Computed values

- Sc-Hf-Pt-Al compound ScHfPt₄Al₂ (space group No. 187), substitutional Ti impurity at the Hf site, on 1 of 4 sublattice sites: DFT-PBEsol density of states within about 0.4 eV of the Fermi level 0.505 states/eV per atom
- Nb-V-Ru compound NbVRu₂ (space group No. 123), (110) facet, 6.2-Å-thick slab: PET-MAD-S 1.6 (machine-learned potential) surface energy 2.81 J/m²
- ordered W₀.₇₅Mo₀.₂₅N (space group No. 31): DFT-r2SCAN density of states within about 0.4 eV of the Fermi level 0.507 states/eV per atom
- In₄NPAs₂ (space group No. 25): DFT-r2SCAN lattice constant a 4.080 Å, lattice constant b 8.240 Å, lattice constant c 5.721 Å
- Cs2PbF6 (space group P-3m1), (11-20) surface, 9.6 Å film: DFT-HSE06 ionization potential 9.50 eV
- Ba2CuO3 (space group Immm), Co substituting for Cu, 1 in 5: DFT-PBEsol density of states within about 0.4 eV of the Fermi level 0.226 states/eV per atom, spin polarisation near the Fermi level -48.60 %, net spin moment of the cell 2.673 μB, largest spin moment on one atom 1.438 μB
- MoReS₃Te (space group No. 6), neutral Mo self-interstitial, supercell of 24 atoms: DFT-HSE06 density of states within about 0.4 eV of the Fermi level 0.334 states/eV per atom
- Ag₂SnTe₃ (silver tin telluride) (space group No. 43): DFT-HSE06 computed widest gap near the Fermi level 0.534 eV, computed gap between filled and empty levels 0.272 eV [experiment: Ag2SnTe3 (phase not stated): band gap 0.08 eV (thermal gap, transport)]
- Nb3Rh (space group Fm-3m), (110) surface, 4.5 Å film: DFT-r2SCAN density of states within about 0.2 eV of the Fermi level 0.824 states/eV per atom
- ordered Sr₀.₇₅Ca₀.₂₅S(110) slab (space group No. 123), 5.9-Å-thick slab: DFT-r2SCAN computed smallest direct gap 3.197 eV
- MgCdZn₂Se₄ (magnesium cadmium zinc selenide) (space group No. 8), (010) facet, 8.2-Å-thick slab: r²SCAN+D3(BJ)-ATM electron affinity 3.73 eV
- Nb-Pd compound Nb₂Pd (space group No. 129), substitutional vanadium impurity at the Nb site (next to 13 Nb and 1 Pd), on 1 of 16 sublattice sites: PET-OMat-S (machine-learned potential) substitution energy 0.22 eV
- Nb-Ru-Al compound NbRuAl₂ (space group No. 123), substitutional Cd impurity at the Al site, with 5% cadmium: DFT-r2SCAN density of states within about 0.4 eV of the Fermi level 0.557 states/eV per atom
- ordered ZnP₀.₅As₁.₅ (space group No. 36): SG4 (remark: doubtful: it includes the strain energy of another functional's geometry) energy of formation 0.01 eV per atom
- LiTi₃O₆ (lithium titanium oxide) (space group No. 146), neutral Li-on-Ti antisite defect (site 3 of 3), supercell of 40 atoms: AM05 density of states within about 0.4 eV of the Fermi level 0.356 states/eV per atom, spin polarisation near the Fermi level 10.24 %, net spin moment of the cell 0.757 μB, largest spin moment on one atom 0.112 μB
- BaSrPtO3 (space group C2/m), (100) surface, 19.4 Å film: DFT-HSE06 surface energy 0.55 J/m²
- In-Sn-Bi compound InSnBi (space group No. 107): HSEsol computed band gap 0.00 eV
- Zr₄CN₃(112̄0) slab (space group No. 164), 8.0-Å-thick slab: DFT-PBEsol work function 3.56 eV
- NiAs-type AuSn, substitutional Ga impurity at the Au site, with 6.25% gallium: HISS density of states within about 0.4 eV of the Fermi level 0.317 states/eV per atom
- CoGe2 (space group I4/mcm), (101) surface, 3.8 Å film: DFT-PBEsol surface energy 1.23 J/m²
- cadmium(II) telluride(010) slab (space group No. 61), 13.8-Å-thick slab: WC (remark: doubtful: it includes the strain energy of another functional's geometry) surface energy 0.16 J/m²
- MgZn₅SSe₅ (space group No. 8), neutral Zn vacancy (site 1 of 5), supercell of 36 atoms: r²SCAN0 (remark: doubtful) net spin moment of the cell 2 μB
- β-CuCNS (space group No. 160): DFT-HSE06 hole mass (harmonic mean over directions) 0.685 m_e
- AuGaTe₂ (gold gallium telluride) (space group No. 122): HISS+SOC computed widest gap near the Fermi level 0.305 eV, computed gap between filled and empty levels 0.305 eV
- Hg2ZnSTe2 (space group P3m1), (11-20) surface, 8.7 Å film: DFT-HSE06 ionization potential 5.76 eV
- Hf₂IrSi₂ (hafnium iridium silicide) (space group No. 127), (100) facet, 12.4-Å-thick slab: DFT-r2SCAN work function 3.92 eV
- Y-Cu-Bi compound YCuBi₂ (space group No. 129), (100) facet, 9.0-Å-thick slab: DFT-r2SCAN mean distance to the nearest neighbour 2.827 Å, distance between the film's outermost nuclei 7.584 Å, shortest distance between two atoms 2.643 Å
- CaPt₃PdB (calcium platinum palladium boride) (space group No. 191), neutral B vacancy, 36-atom simulation cell, with respect to the elemental phases: r²SCAN+SOC defect formation energy 1.05 eV
- BaVSn₂F₈ (barium vanadium tin fluoride) (space group No. 2), (110) facet, 10.4-Å-thick slab: vdW-DF2 (remark: doubtful: it includes the strain energy of another functional's geometry) surface energy 0.26 J/m²
- RbAgS3, (001) film, about 10 Å thick (on the ordered crystal's own axes): vdW-DF2 ionization potential 5.01 eV
- Ti-Ta-Co-Cu compound TiTaCo₃Cu (space group No. 160), substitutional Sc impurity at the Ti site, on 1 of 4 sublattice sites: DFT-r2SCAN density of states within about 0.4 eV of the Fermi level 1.227 states/eV per atom
- V₂CoNiSi₂ (vanadium cobalt nickel silicide) (space group No. 166): DFT-r2SCAN energy of formation -0.10 eV per atom